First-principles data

Crystal  Space group  Case  Functional  Remark  Result
the gas-phase dissociation VO → V + O  -  -  CCSD(T)//ωB97X-D3(BJ)  not checked against measurements; some of this molecule's thresholds have a large triples correction; a ground state's spin is unsure  dissociation energy at 0 K 6.49 eV
reaction SiHFBrI(g) → SiFBrI(g) + H(g)  -  -  r2SCAN-D4//ωB97X-D3(BJ)  not checked against measurements  dissociation energy at 0 K 3.59 eV
gas-phase dissociation SnMe(CF3)⁺ → Sn(CF3) + CH3⁺  -  -  ωB97M-V//ωB97X-D3(BJ)  not checked against measurements  ΔE_diss(0 K) 3.61 eV
clean W(110) single-crystal surface  -  ordered monolayer of the alkyne C8H6 (R-C≡CH → RCC* + ½ H2, R = phenyl), coverage 4.04 molecules nm⁻², 2 per surface cell  optB88-vdW on rev-vdW-DF2 geometries  not checked against measurements  ΔE_rxn per molecule (vs uncoated surface + gas, negative if favourable) -3.94 eV
vapor-phase conversion of MoOF4 and CO to MoF4 and CO2 via oxygen transfer  -  -  transition-state theory with Eckart tunneling on ωB97M-V//ωB97X-D3(BJ)  this method missed its lab check on rates; spin-contaminated; part of the path wasn't followed, so the barrier may be higher; needs a change of spin, so may be far slower  log10 P_rxn (per collision, singlet channel, T = 100 °C, high-pressure limit) -31.4; log10 P_rxn (per collision, singlet channel, T = 200 °C, high-pressure limit) -25.5; log10 P_rxn (per collision, singlet channel, T = 300 °C, high-pressure limit) -21.6; log10 P_rxn (per collision, singlet channel, T = 400 °C, high-pressure limit) -18.9
amorphous indium gallium zinc oxide with an atomic ratio of In:Ga:Zn = 4:2:3  -  Ga atom (bonded to 4 O; 3.74 Å from the defect) at interstitial H (charge -1; as a hydroxyl; nearest metals Zn at 2.6 Å, In at 2.6 Å, In at 2.7 Å, Ga at 2.8 Å and Ga at 3.1 Å)  HSE06 on r2SCAN geometries  such values missed their lab check; a learned potential made the glass; it may ionize in a larger cell; metals trap two of the electrons, and in HSE06 such forms are almost never as stable as charge +1  ⁷¹Ga NMR quadrupolar coupling parameter C_Q 20.2 MHz
Ga-doped wurtzite AlN with Ga on 50% of cation sites  -  relaxed lattice parameters and positions (zero stress), one Al24Ga24N48 SQS, no configurational averaging  PBEsol  the same calculation in r2SCAN+rVV10 missed its lab check  electromechanical coupling factor kt² 3.3 %
gas-phase dissociation SnH2(NMe3) → SnH(NMe3) + H  -  -  PBE0-D3(BJ)//ωB97X-D3(BJ)  not checked against measurements  dissociation energy at 0 K 2.65 eV
a-Al2O3 with an OH site density of 7.2 sites/nm²  -  reaction O-[C3H9Si]* + MoOCl4 → O-MoOCl3* + [C3H9Si]Cl at a full inhibitor layer of (dimethylamino)trimethylsilane (bound by SiMe3(NMe2) + H* → SiC3H9* + C2H7N; 2.7 per nm²), less one molecule per cell,, 1.11 nm² supercell  r2SCAN+rVV10  one patch of a glass that a learned potential made; the slab has a lower form  r‡(Si–Cl) for the reacting atoms 2.52 Å; r‡(Mo–O) for the reacting atoms 1.97 Å; r‡(Si–O) for the reacting atoms 1.98 Å; r‡(Mo–Cl) for the reacting atoms 2.54 Å
gas-phase reaction La(Me-amd)3 + H2O → La(OH)(Me-amd)2 + HMe-amd  -  Me-amd: N,N'-dimethylacetamidinato  r2SCAN-D4//PBE0-D3(BJ)  not checked against measurements; the saddle lies below the separated products; the reactants first form a complex; the barrier from the reactants' complex may be much higher  single-step enthalpy barrier at 298 K from separated reactants -75.7 kJ mol⁻¹
gaseous Si(NH2)(OMe)3  -  name: aminotrimethoxysilane  binary-encounter-Bethe (BEB) theory on Hartree-Fock orbitals with an ωB97M-V threshold  not checked against measurements  total electron ionization (EI) cross-section maximum 17.4 Å²; incident electron energy at maximum ionization cross section 86 eV
an O vacancy with added F near the interface of amorphous SiO2 on amorphous InGaZnO4  -  5.6 Å into the amorphous SiO2 from interface 1  HSE06  one site in one model  net spin magnetic moment in charge state +1 0.00 Bohr magnetons; F–Si bond length, the shortest bond of the F atom, in charge state +1 1.566 Å; intrinsic atomic orbital (IAO) partial charge of F in charge state +1 -0.53 e
CH3CC* dissociation to CH2CC* + H* over the hexagonal MoSi2(10-11) surface with Si termination  -  -  optB88-vdW//rev-vdW-DF2  the same calculation in rev-vdW-DF2 missed its lab check  ETS − EIS, with the adsorbed reactant as initial state 1.47 eV
otherwise H-covered 4H-SiC(11-20)  -  band of the bend of SiH bonded to three C (mixed with the motion of the slab's own bonds; skeletal bend at C bonded to four Si; the 3rd highest in wavenumber of 3 such; one mode per cell) at the reacting site after the step SiH4(g) → SiH3* + H* (at two bonded surface atoms (bare Si and bare C)), 1.1 nm² cell  r2SCAN+rVV10  the product may have lower forms; less sure, as it couples to atoms that were held  band composition (share of the assigned motion) 25 %
TaP  I41md  free-standing 1.71 nm thick (001) film, asymmetric slab of 12 atomic layers, Ta-terminated top surface  RPBE on rescaled r2SCAN geometries  not checked against measurements  excess energy with respect to bulk at 0 K 0.265 eV atom⁻¹; excess energy per unit nominal surface area at 0 K 2.27 J/m²
B-Ta2O5  C2/c  N on O's site, on the 8f site with 2 Ta neighbours at a mean 1.92 Å  r2SCAN  this charge state isn't settled  m_loc(N), q = +2, PAW-sphere projection 0.44 Bohr magnetons
the aqueous cleavage of the Ga-O bond of Ga(OH)2(H2O)-OGa(OH)2(H2O) (a cluster model of Ga2O3) by NH2OH (by its O)  -  3 further explicit waters, etchant at 1 mol/L, a path on which the metal first binds the new group  LC-ωPBE-D3(BJ)/SMD//B3LYP-D4  this method missed its lab check; the metal has fewer neighbors than in many solids, so may react far more easily than its film; the metal may hold too few waters; ωB97M-V's barriers on metals are below measured ones; forms with a further bridge, which can be much lower, were left out  overall free-energy barrier ΔG‡ (25 °C, largest climb from the reactants or any earlier minimum) 37.1 kJ mol⁻¹; log10 of the Eyring rate constant per bond (s⁻¹) at 25 °C and 1 M etchant 6.3
the aqueous cleavage of the Si-N bond of SiH3-NHSiH3 (a cluster model of hydrogen-rich nitride or polysilazane) by water  -  3 further explicit waters, in pure water, associative path  DLPNO-CCSD(T)/CBS//B3LYP-D4 plus ωB97M-V/SMD solvation  this method missed its lab check; ωB97M-V's Si-N barriers are far below those from measured etch rates  overall free-energy barrier ΔG‡ (25 °C, largest climb from the reactants or any earlier minimum) 110.4 kJ mol⁻¹; log10 of the per-bond transition state theory rate in s⁻¹ at 25 °C in pure H2O -6.5
reaction Te(CF3)Cl(g) + e⁻ → Te(CF3)⁺(g) + Cl(g) + 2e⁻  -  -  r2SCAN-D4//ωB97X-D3(BJ)  not checked against measurements  minimum energy thermochemically required for the reaction at 0 K 11.74 eV
reaction Co(CO)3(NO)(g) + 2/3 Si3H8(g) → CoSi2(s) + 3 CO(g) + 8/3 H2(g) + NO(g)  -  -  optB88-vdW//rev-vdW-DF2  this method missed its lab check, putting depositions too far uphill  ΔE_rxn (electronic) 2.16 eV; reaction free energy at 200 °C with each gas at 1 bar -0.99 eV; reaction free energy at 300 °C with each gas at 1 bar -1.58 eV; reaction free energy at 400 °C with each gas at 1 bar -2.16 eV
a-InGaZnO4 (cooling rate 3 K/ps)  -  Zn atom (bonded to 4 O; 3.62 Å from the defect) at an O vacancy (charge 0; the missing O was bonded to 1 In, 1 Ga and 2 Zn; nearest metals Ga at 1.5 Å, Zn at 1.5 Å, In at 2.2 Å, Zn at 2.5 Å and Zn at 3.6 Å)  r2SCAN  such values missed their lab check; a learned potential made the glass  ⁶⁷Zn NMR quadrupolar coupling parameter C_Q 30.8 MHz; EFG tensor asymmetry 0.59
gas-phase reaction TaCl5(NH3) → TaCl5 + NH3  -  -  r2SCAN-D4//PBE0-D3(BJ)  not checked against measurements  bond dissociation enthalpy, ΔH_298 111.7 kJ mol⁻¹
a 4-layer stack of WS2 in AbA BcB CbC BcB stacking  -  sites lettered from the bottom, anions in capitals  LDA  not checked against measurements; the LDA lacks long-range dispersion  interlayer binding energy per interface 12.49 meV Å⁻²
gas-phase dissociative ionization e⁻ + ZnCl(dmp) → Zn(dmp) + Cl⁺ + 2 e⁻  -  dmp: 3-dimethylaminopropyl  ωB97M-V//ωB97X-D3(BJ)  not checked against measurements  minimum energy thermochemically required for the reaction at 0 K 17.94 eV
Ta  Im-3m  randomly placed interstitial C atoms, 3.0 defects per 100 lattice sites  r2SCAN on PBEsol geometries  -  density of states at the Fermi level 1.1 states/(eV atom)
substitutional C at a site 3.8 Å below the Ir(100) surface  -  off-site relaxation of C  RPBE on rescaled rev-vdW-DF2 geometries  the same calculation in rev-vdW-DF2 missed its lab check on pure metals; the real surface reconstructs, unlike this one  formation energy of substitutional C at the Ir site with respect to CH4(g) − 2 H2(g) and Ir(s) 4.44 eV
bare Mo(110)  -  reaction Al(iBu)3 → Al(iBu)2* + iBu* (Al(iBu)3 = triisobutylaluminium), 1.54 nm² cell, gas at 10 Pa  transition-state theory on r2SCAN+rVV10  this method missed its lab check on sticking probabilities  log10 of the net rate per site in s⁻¹ at 150 °C, ignoring competing reactions 4.3; log10 of the net rate per site in s⁻¹ at 250 °C, ignoring competing reactions 4.2; log10 of the net rate per site in s⁻¹ at 350 °C, ignoring competing reactions 4.2; log10 of the net rate per site in s⁻¹ at 450 °C, ignoring competing reactions 4.1
reaction CoCp(CO)2(g) + 5/2 H2(g) → Co(s) + CH3CHCH2(g) + C2H4(g) + 2 CO(g)  -  -  rev-vdW-DF2  this method missed its lab check, putting depositions too far uphill  ΔE_rxn (electronic) 0.94 eV; reaction free energy at 200 °C with each gas at 1 bar 0.44 eV; reaction free energy at 300 °C with each gas at 1 bar 0.28 eV; reaction free energy at 400 °C with each gas at 1 bar 0.13 eV
elementary step H2* → 2H* on the Cu(111) surface  -  -  harmonic transition-state theory on RPBE//rev-vdW-DF2  -  log10 k_fwd (s⁻¹) at 200 °C 2.7; log10 k_fwd (s⁻¹) at 300 °C 3.9; log10 k_fwd (s⁻¹) at 400 °C 4.7; lg(k_rev/s⁻¹) at 300 °C, site-normalised, unit coverages 6.0; log10 of the probability of reaction per surface impingement from the gas at 300 °C -7.8
Mo3Se4  R-3  at the r2SCAN equilibrium geometry  PBEsol  -  a-axis ρ₀λ figure of merit in the constant-mean-free-path approximation 55.9 ×10⁻¹⁶ Ω m²; product of bulk resistivity and electron mean free path for current along c, with constant mean free path 82.3 ×10⁻¹⁶ Ω m²; ρλ product (constant mean free path, from the direction-averaged conductivity) 62.6 ×10⁻¹⁶ Ω m²
gas-phase dissociative electron attachment e⁻ + HfCp(OH)2 → Hf(OH)2 + Cp⁻  -  -  PBE0-D3(BJ)//ωB97X-D3(BJ)  not checked against measurements  minimum energy thermochemically required for the reaction at 0 K 2.58 eV
gaseous Ru(C6H6)2⁺  -  cation of: bis(benzene)ruthenium  ωB97M-V//ωB97X-D3(BJ)  -  multiplicity of the electronic ground state 2